At the DFT (PBEsol) level, manganese incorporated on the bismuth sublattice in yttrium bismuth oxide Y₂BiO₂ in I4/mmm (1 in 5) shows a density of electronic states g(E) within roughly 0.4 eV on either side of the Fermi level of 0.213 states/eV per atom, a spin polarization near E_F of -14.67 %, a total spin moment m_s of the cell of 3.763 Bohr magnetons and a largest on-site spin moment of 3.935 Bohr magnetons.
At the HSE12 level, the (1 1 0) surface plane of hafnium copper carbide Hf₃CuC in Cmcm (12.6 Å film) shows a computed energy gap of 0.0 eV.
At the r2SCAN+SOC level, the (1 0 0) surface plane of Mg-Nb-Ir compound MgNb₂Ir₂ in P4/mbm (11.5 Å film) shows a density of electronic states g(E) within roughly 0.2 eV on either side of the Fermi level of 0.910 states/eV per atom.
According to r2SCAN+rVV10, a two-dimensional crystal of Ge₄Se₃Te in P2₁/m (2 layers) has an ionisation energy of 4.8 eV.
According to r2SCAN meta-GGA, titanium incorporated on the zirconium sublattice in Hf₂ZrRhAu₂Al₃ in Amm2 (1 in 4) has a density of electronic states g(E) within roughly 0.4 eV on either side of the Fermi level of 0.481 states/eV per atom.
At the PET-OMAD-S+D3(BJ) (machine-learned potential) level, a two-dimensional crystal of Re₂STe₃ in P1̄ (2 layers) shows a cleavage energy of 0.9 J/m2.
According to r2SCAN meta-GGA, the Ti-Ta-Mo-Ir compound TiTaMoIr in F4̄3m has a formation energy from the elements of -0.6 eV atom⁻¹.
According to rMS-RPBEl, a (100) film of CoSe2 (about 9 Å thick, with Te for the outermost Se) has a density of electronic states g(E) within roughly 0.2 eV on either side of the Fermi level of 0.589 states/eV per atom.